Calculated properties

Crystal  Case  Functional  Remark  ²³Na Fermi contact term [MHz]  Axial component (A∥ − A_iso)/2 of the sodium-23 hyperfine tensor [MHz]
α-quartz silica  interstitial Na paired with Si-site Ge, charge 0, spin 1/2, about C1 symmetry, nucleus: Na with 6 O at 2.19 to 2.41 Å, part of the defect, 2.76 Å from the atom with the most spin  r²SCAN on HSE06 geometries  this charge is never the stable one; the isotropic part lacks core polarization  2.38  0.41